HfNb₃N₄ [Pmm2], +0.75% biaxial strain parallel to (010) by LDA => DOS within ~0.2 eV of E_F 0.350 states/eV per atom
Zn3N2O8 [P21/c] by revPBE+D3(BJ) => hole eff. mass (directional harmonic avg.) 1.985 mₑ